Calculated properties

We ran DFT-r2SCAN on the bound O–vacancy pair, with the vacancy on the C site, in zirconium carbide (ZrC) (Fm3̄m, no. 225) (O adjacent to 6 Zr) (remark: not checked against measurements) and found that its E_b of interstitial O to the vacancy (no ZPE, E_b > 0 for attraction) is 4.51 eV and its binding energy E_b between the vacancy and the O interstitial (zero-point vibrations included, positive if binding is favourable) is 4.51 eV.

When the bound O–vacancy pair, with the vacancy on the P site, in molybdenum phosphide (MoP) (P6̄m2, no. 187) (O adjacent to 3 Mo) is calculated with DFT-r2SCAN (remark: not checked against measurements), the E_b of interstitial O to the vacancy (no ZPE, E_b > 0 for attraction) is 2.73 eV and the binding energy E_b between the vacancy and the O interstitial (zero-point vibrations included, positive if binding is favourable) is 2.74 eV.